{"compound": "Nb13W3", "space_group": "Amm2", "method": "DFT-r2SCAN", "⟨V_Bader⟩(Nb) [Å3]": 17.0, "⟨V_Bader⟩(W) [Å3]": 20.1}
{"compound": "ordered LaMg0.5Zn1.5Ga2", "space_group": "P-4m2", "method": "DFT-r2SCAN", "⟨V_Bader⟩(La) [Å3]": 23.5, "⟨V_Bader⟩(Mg) [Å3]": 6.8, "⟨V_Bader⟩(Zn) [Å3]": 18.6, "⟨V_Bader⟩(Ga) [Å3]": 23.3}